CdBeSeTe (space group #25), +1% uniaxial strain along [001] by DFT (r2SCAN) → strain energy Es 0.396 meV atom⁻¹, σ (uniaxial, tension positive) 0.540 GPa
hafnon (HfSiO₄), +1.5% uniaxial strain along [001] by r2SCAN+rVV10 → strain energy Es 2.964 meV atom⁻¹, σ (uniaxial, tension positive) 5.839 GPa
AgKO₂ (space group #15), +1% biaxial strain in the (001) plane by DFT (r2SCAN) → strain energy Es 0.620 meV atom⁻¹, direction-averaged in-plane stress σip (positive for tension) 0.491 GPa
ordered ZnS₀.₅Se₀.₅ (space group #156), +1% biaxial strain in the (0001) plane by Stillinger-Weber (force field) → strain energy Es 1.811 meV atom⁻¹, direction-averaged in-plane stress σip (positive for tension) 1.378 GPa
ZnAg₂GeTe₄ (space group #82), +1.2% shear strain between [100] and [001] by DFT (r2SCAN) → strain energy Es 0.320 meV atom⁻¹, shear stress 0.282 GPa
PtSr₂H₄ (space group #139), +2% biaxial strain in the (001) plane, other dimensions held by vdW-DF3-opt1 → strain energy Es 3.633 meV atom⁻¹, direction-averaged in-plane stress σip (positive for tension) 2.157 GPa
AlBAs₂ (space group #115), -0.5% biaxial strain in the (001) plane by TM → strain energy Es 0.502 meV atom⁻¹, direction-averaged in-plane stress σip (positive for tension) -0.893 GPa
Nb₃B₄ (space group #71), +1.5% shear strain between [010] and [001] by PET-OMat-S (machine-learned potential) → strain energy Es 1.640 meV atom⁻¹, shear stress 3.286 GPa
ordered In₀.₅Al₀.₅P (space group #115), +1.5% biaxial strain in the (110) plane by SevenNet-l3i5 (machine-learned potential) → strain energy Es 3.386 meV atom⁻¹, direction-averaged in-plane stress σip (positive for tension) 1.532 GPa
NiCuBa₂O₄ (space group #12), -1% biaxial strain in the (001) plane by SevenNet-l3i5+D3(BJ) (machine-learned potential) → strain energy Es 1.761 meV atom⁻¹, direction-averaged in-plane stress σip (positive for tension) -1.797 GPa
SnHfS₄ (space group #164), +1.5% biaxial strain in the (0001) plane, other dimensions held by rev-vdW-DF2 → strain energy Es 4.873 meV atom⁻¹, direction-averaged in-plane stress σip (positive for tension) 2.262 GPa
Ca2Mg2Au4AlGa (space group C222), -1.5% biaxial strain in the (010) plane by DFT (r2SCAN) → strain energy Es 2.081 meV atom⁻¹, direction-averaged in-plane stress σip (positive for tension) -1.211 GPa
Si7C (space group Amm2), +3.38% shear strain between [100] and [001] by HSEsol → strain energy Es 5.394 meV atom⁻¹, shear stress 2.999 GPa
SnAl₂Se (space group #122), +2% biaxial strain in the (110) plane by TM → strain energy Es 6.079 meV atom⁻¹, direction-averaged in-plane stress σip (positive for tension) 1.985 GPa
HgMgNa₂F₆ (space group #146), +1% uniaxial strain along [1-100] by DFT (LDA) → strain energy Es 0.241 meV atom⁻¹, σ (uniaxial, tension positive) 0.627 GPa
zincblende Si₀.₅Ge₀.₅, -1.2% biaxial strain in the (110) plane by DFT (r2SCAN) → strain energy Es 4.094 meV atom⁻¹, direction-averaged in-plane stress σip (positive for tension) -2.484 GPa